First-principles data

DFT-PBE run on tetragonal ZnCdC4N4S4 (space group I-4), neutral V_C center, 28-atom supercell, elemental reference states (remark: doubtful: it includes the strain energy of another functional's geometry) finished: formation enthalpy = 1.85 eV
DFT (LDA) run on trigonal WNbS3Se (space group P3m1), neutral V_S center (site 2 of 3), 24-atom supercell, elemental reference states (remark: doubtful: it includes the strain energy of another functional's geometry) finished: formation enthalpy = 4.18 eV
PET-MAD-S 1.6 (machine-learned potential) run on tetragonal PtW (space group P4/mmm), neutral V_W center, W-rich limit, 32-atom supercell finished: formation enthalpy = 1.15 eV
MACE-MPA-0 (machine-learned potential) run on trigonal Ge2Si (space group P3m1), neutral V_Ge center (site 8 of 8), Si-rich limit, 36-atom supercell finished: formation enthalpy = 1.94 eV
SevenNet-0 (machine-learned potential) run on rhombohedral ordered Ge1.5Si1.5N4 (space group R3), neutral V_Ge center, 28-atom supercell, elemental reference states finished: formation enthalpy = 8.07 eV
DFT (LDA) run on orthorhombic GeS2 (space group Ibam), neutral V_S center, -2.4% biaxial (001) strain, 36-atom supercell, Ge-rich conditions (remark: doubtful: it includes the strain energy of another functional's geometry) finished: formation enthalpy = 1.53 eV
DFT-r2SCAN run on pyrite-type PtSb2, neutral Sb_Pt center, Sb-rich limit, 24-atom supercell finished: formation enthalpy = 1.59 eV
MACE-MPA-0 (machine-learned potential) run on orthorhombic Ta3B4 (space group Immm), neutral V_B center (3-fold site), B-rich limit, 35-atom supercell finished: formation enthalpy = 1.35 eV
DFT (LDA) run on tetragonal Al2NiPt (space group I4/mmm), neutral Ni_Al center (site 2 of 2), 32-atom supercell, elemental reference states (remark: doubtful: it includes the strain energy of another functional's geometry) finished: formation enthalpy = 1.37 eV
MACE-MPA-0 (machine-learned potential) run on monoclinic Ti2ZrHfO8 (space group Pm), neutral Zr_Ti center (site 1 of 2), 24-atom supercell, elemental reference states (remark: doubtful) finished: formation enthalpy = -0.42 eV
DFT-PBEsol run on anatase-type ZrO2 (space group I4_1/amd), neutral V_O center, Zr-rich limit, 30-atom supercell finished: formation enthalpy = 1.25 eV
MACE-MPA-0 (machine-learned potential) run on Ge3Si (space group P-4m2), neutral Ge-on-Si antisite, 32-atom cell, Ge-rich finished: formation enthalpy = 0.01 eV
SCAN run on monoclinic Al2GaScN4 (space group Pm), neutral V_N center (next to 3 Al and 1 Ga), 32-atom supercell, elemental reference states (remark: doubtful: it includes the strain energy of another functional's geometry) finished: formation enthalpy = 5.62 eV
DFT (LDA) run on hexagonal MoWTa2N4 (space group P-6m2), neutral V_W center, 32-atom supercell, elemental reference states (remark: doubtful: it includes the strain energy of another functional's geometry) finished: formation enthalpy = 2.61 eV
MACE-MPA-0 (machine-learned potential) run on trigonal ordered W0.5Mo0.5Te2 (space group P-3m1), neutral W_Te center (site 2 of 4), 36-atom supercell, elemental reference states (remark: doubtful: it includes the strain energy of another functional's geometry) finished: formation enthalpy = 3.72 eV
DFT-PBEsol run on orthorhombic Ca2K3SbO6 (space group Fddd), neutral Sb_Ca center, 24-atom supercell, elemental reference states finished: formation enthalpy = 5.52 eV